First-principles data

Formula  Space group  Case  Functional  Result
Sc2GeN  P63/mmc  -  MACE-MPA-0 (machine-learned potential)  lowest optical phonon at the zone centre (negative if imaginary) 79.97 cm⁻¹
Ga2AlSb3  Cmc21  -  DFT (PBEsol)  volume 28.7 Å³ per atom
ErAgS₂  R3̄m, rhombohedral  on the lattice of KErS2  HSEsol  largest spin moment on one atom 2.999 μB
RuLa₂Ba  R3m, rhombohedral  -  MACE-MPA-0 (machine-learned potential)  volume 39.5 Å³ per atom
Zr₃TiO₈  I4̄2m, tetragonal  -  DFT (PBEsol)  calculated smallest direct gap 3.518 eV
PdZr₂Hf  P4/mmm, tetragonal  -  BLYP  formation energy -0.38 eV per atom
TiTaC  Cm, monoclinic  -  HISS  calculated band gap 0.00 eV
SrAl2S2Se2  Cccm  -  DFT (PBEsol)  formation energy -1.37 eV per atom